Calculated properties

a free-standing 6-cation-layer film of BCT-AlN (P42/mnm) with (100) faces (Miller indices referred to a 5.3 × 5.3 × 3.1 Å cell, 2×1 surface cell, 3 H2O adsorbed per 33 Å² cell on each surface) was studied in r2SCAN on r2SCAN+rVV10 geometries (remark: not checked against measurements; sensitive to the arrangement of H), where its absolute difference in E_vac between the top and bottom surfaces equals 0.00 eV.
Within PBEsol on r2SCAN+rVV10 geometries, a vacuum-separated Hf0.5Zr0.5O2 (100) slab containing 6 cation planes and constructed from the nonpolar orthorhombic structure (space group Pbcn) (orientation given in the axes of a 4.9 × 5.7 × 5.2 Å cell, Hf planes alternating with Zr planes, 1 HF per surface, in-plane cell area 30 Å²) (remark: not checked against measurements; sensitive to the arrangement of H) is found to have an absolute difference in E_vac between the top and bottom surfaces of 0.01 eV.
a freestanding rutile-type GeO2 (P42/mnm) nanosheet with (110) faces and a thickness of 4 cation layers (2×1 supercell, 2 NH3 adsorbed on each surface per 36 Å² cell) was studied in PBEsol on r2SCAN+rVV10 geometries (remark: not checked against measurements; sensitive to the arrangement of H), where its absolute difference in E_vac between the top and bottom surfaces equals 0.00 eV.
Within r2SCAN+rVV10, an unsupported 5-cation-layer HfO2 (211) slab cleaved from the antipolar Pbca phase (orientation given for a 10.0 × 5.2 × 5.0 Å bulk cell, each surface with 4 NH in place of 4 O per 89 Å²) (remark: not checked against measurements; sensitive to the arrangement of H) is found to have an absolute difference in E_vac between the top and bottom surfaces of 0.00 eV and an ionisation energy change ΔIE from the bare film (bulk band-edge reference, two-face average) of -0.96 eV.